tetragonal Pb5S4Te (I-4m2); HSE06 (remark: without LO-TO splitting); maximum zone-center phonon frequency (no LO-TO splitting): 221 cm-1
ZrW2Si6 (C222); PET-MAD-S 1.6 (machine-learned potential) (remark: without LO-TO splitting); maximum zone-center phonon frequency (no LO-TO splitting): 432 cm-1
tetragonal AuAs (P4/nmm), on the lattice of InAs; HSE06; theoretical electronic band gap: 0.0 eV
MgRuO4 (Pnc2), +1.6% biaxial strain in the (001) plane, other dimensions held; SevenNet-0 (machine-learned potential); lowest q = 0 optical phonon frequency ν_opt (minus sign if imaginary): 122.2 cm-1
tetragonal K2TlTaSe4 (I-42m), -3.6% biaxial strain in the (001) plane, other dimensions held; r2SCAN+D3(BJ)+SOC; theoretical electronic band gap: 2.2 eV
Ta2P3 (P-6m2), on the lattice of Mo2P3; PBEsol (remark: doubtful); c-axis resistivity–mean free path product: 20.28 10⁻¹⁶ Ω m²
tetragonal HfP2 (P4/nmm); HSE06; theoretical electronic band gap: 0.0 eV
orthorhombic IrCu3 (Pmmm); HSE06 (remark: without LO-TO splitting); maximum zone-center phonon frequency (no LO-TO splitting): 217 cm-1